First-principles data

formula; space group; case; theory; result
2H-elemental silver; -; -1% biaxial strain in the (11-20) plane; HSEsol; lowest q = 0 optical phonon frequency ν_opt (minus sign if imaginary) 76.45 cm-1
Al2InGa; P4/mmm, no. 123; -; HSE06; lowest q = 0 optical phonon frequency ν_opt (minus sign if imaginary) 41.77 cm-1
ZnNi2AuN; P4/mmm, no. 123; on the lattice of MgNi2AuN; PBEsol; lowest q = 0 optical phonon frequency ν_opt (minus sign if imaginary) 43.77 cm-1
Sc2CH2; P-3m1; +1% biaxial strain in the (0001) plane; HSE06; lowest q = 0 optical phonon frequency ν_opt (minus sign if imaginary) 213.6 cm-1
Ba2SeF2; I4/mmm, no. 139; -; PET-MAD-S 1.6+D3(BJ) (machine-learned potential); "lowest q = 0 optical phonon frequency ν_opt (minus sign if imaginary) 76.24 cm-1; average lattice thermal conductivity at 300 K 4.255 W/mK; lattice thermal conductivity perpendicular to the c axis at 300 K 5.247 W/mK; c-axis phonon thermal conductivity κph at T = 300 K 2.271 W/mK; mean phonon thermal conductivity κph at 300 K, excluding phonon-isotope scattering 4.305 W/mK"
PdO2 (palladium dioxide); P6_3mc, no. 186; +1.5% biaxial strain in the (0001) plane; rev-vdW-DF2; "lowest q = 0 optical phonon frequency ν_opt (minus sign if imaginary) 36.56 cm-1; average lattice thermal conductivity at 300 K 157.8 W/mK; lattice thermal conductivity perpendicular to the c axis at 300 K 234.8 W/mK; mean phonon thermal conductivity κph at 300 K, excluding phonon-isotope scattering 187.4 W/mK"
Sr2CdAsSb; Cmc21; +1.5% biaxial strain in the (010) plane; HSE06; lowest q = 0 optical phonon frequency ν_opt (minus sign if imaginary) 50.89 cm-1
TiS (titanium(II) sulfide); P6_3/mmc, no. 194; -; vdW-DF2; lowest q = 0 optical phonon frequency ν_opt (minus sign if imaginary) 206.1 cm-1
Y2AsN; P4/mmm; at 10 GPa; vdW-DF3-opt2; lowest q = 0 optical phonon frequency ν_opt (minus sign if imaginary) -130.4 cm-1
RuSi4P4; P1, no. 1; -; PBEsol; lowest q = 0 optical phonon frequency ν_opt (minus sign if imaginary) 186.7 cm-1
Pd3In; Pm-3m, no. 221; -; SG4; lowest q = 0 optical phonon frequency ν_opt (minus sign if imaginary) 127.8 cm-1
W2Mo2S7Se; P3m1, no. 156; +0.75% biaxial strain in the (0001) plane; PET-OMAD-S+D3(BJ) (machine-learned potential); lowest q = 0 optical phonon frequency ν_opt (minus sign if imaginary) 22.83 cm-1